First-principles data

rhombohedral ScAlCO in R-3m; PBEsol; static dielectric constant: 23.8
Ca2ScSbO6 in R3; r²SCAN; static dielectric constant: 20.4
orthorhombic KSeCN in Pbcm; r2SCAN+rVV10; static dielectric constant: 5.6
trigonal TlPd2S3 in P-3m1; r²SCAN; static dielectric constant: 23.1
IrBr3 in R-3; r2SCAN+rVV10; static dielectric constant: 5.9
chlorargyrite (AgCl); r²SCAN; static dielectric constant: 11.0; vs experimental value: static permittivity = 12.3 (cerargyrite)
KLiBr2 in Cmc21; r²SCAN; static dielectric constant: 6.0
monoclinic MoTe2O7 in P2_1/c; r²SCAN; static dielectric constant: 16.1
tetragonal Sc3IF8 in P4/mmm; r²SCAN; static dielectric constant: 8.5
monoclinic Ca2Te3O8 in C2/c; HSE06; static dielectric constant: 11.4
orthorhombic Na2BeSe2 in Ibam; r2SCAN+rVV10; static dielectric constant: 8.8
Cd2SiO4 in Fddd; r²SCAN; static dielectric constant: 10.8